Calculated properties

DFT (PBEsol) gives a freestanding sheet of V2FeO6 a work function Φ of 6.57 eV.